Computed values

Calculations on monoclinic Au<sub>2</sub>CdF<sub>8</sub> in C2/m, monoclinic with DSH yield a theoretical band-gap energy of 6.3 eV. Calculations on A15 SnTa<sub>3</sub> ((001) plane strained biaxially by -1.2%) with PBEsol yield a near-Fermi-level density of states (DOS, window half-width ≈ 0.2 eV) of 1.157 states/eV per atom, a strain energy of 4.576 meV/atom and an average in-plane stress (tensile positive) of -4.005 GPa. Calculations on TiCuAl2 in R3m with OFR2 yield a theoretical band-gap energy of 0.0 eV. With BLYP, we obtain for TaRu3RhAl3 in Amm2 an enthalpy of formation of -0.8 eV atom⁻¹. With r2SCAN+D3(BJ), we obtain for tetragonal AlH<sub>5</sub>K<sub>2</sub> in P4/mmm, tetragonal a lowest optical-branch frequency at the BZ center (negative for an imaginary mode) of 106.2 cm⁻¹, an ε<sub>∞</sub> (isotropic average) of 2.792, a n<sub>∞</sub> (orientational average) of 1.671 and a double refraction (n<sub>e</sub> − n<sub>o</sub>) of 0.094. Calculations on monoclinic CrCu<sub>2</sub>O<sub>4</sub>Sc in P2/m, monoclinic (at the lattice parameters of Cu<sub>2</sub>CrGaO<sub>4</sub>) with HSEsol yield a theoretical band-gap energy of 3.3 eV. With GFN1-xTB (tight binding), we obtain for In3BN4 in P-43m (at 9 GPa) a volume per atom of 13 Å3/atom. Calculations on cubic HfMgZn<sub>2</sub> in Fm-3m, cubic with BEEF-vdW yield an enthalpy of formation of -0.1 eV atom⁻¹. With r2SCAN+D3(BJ), we obtain for trigonal HfI<sub>6</sub>Ru in P-31m, trigonal ((0001) plane strained biaxially by +1.5%) a strain energy of 1.125 meV/atom and an average in-plane stress (tensile positive) of 0.313 GPa. Calculations on tetragonal Au<sub>2</sub>MgSe<sub>4</sub> in I4<sub>1</sub>/a, tetragonal with PBEsol0 yield a theoretical band-gap energy of 1.4 eV. With PET-OMAD-S (machine-learned potential), we obtain for tetragonal AlNbTiW in I4/mmm, tetragonal an enthalpy of formation of -0.2 eV atom⁻¹. Calculations on GeSbSe3 in R3m with LDA yield a volume per atom of 23 Å3/atom.